Compound & Symmetry & System & Functional & Remark & Formation energy [eV] \\
\hline
PbSiGe$_2$ & P$\bar{4}$m2 & Ge$_\text{i}^{×}$, 32-atom cell, from the pure elements & r2SCAN & doubtful: it includes the strain energy of another functional's geometry & 3.27 \\
HfTi$_2$N$_3$ & P$\bar{3}$m1 & v$_\text{Ti}^{×}$ (site 3 of 3), 48-atom cell, from the pure elements & PET-OMAD-S (machine-learned potential) & - & 3.76 \\
MoSiC2 & P63mc & neutral C-on-Si antisite, 32-atom cell, from the pure elements & LDA & doubtful: it includes the strain energy of another functional's geometry & 3.88 \\
rock-salt HfN & Fm-3m & neutral N interstitial, 32-atom cell, N-rich & PBE & - & 2.89 \\
D023 ZrAl$_3$ & I4/mmm & v$_\text{Al}^{×}$ (site 3 of 3), 40-atom cell, Al-rich & r2SCAN & - & 1.90 \\
YNi$_2$B$_2$C & I4/mmm & v$_\text{Y}^{×}$, 30-atom cell, from the pure elements & PBE & - & 4.36 \\
ordered Sc$_{0.5}$Al$_{0.5}$N & P3m1 & v$_\text{Sc}^{×}$, 36-atom cell, from the pure elements & LDA & - & 10.72 \\
SiO$_2$ & P1 & v$_\text{O}^{×}$ (site 6 of 8), 24-atom cell, Si-rich & r2SCAN & doubtful: it includes the strain energy of another functional's geometry & 1.17 \\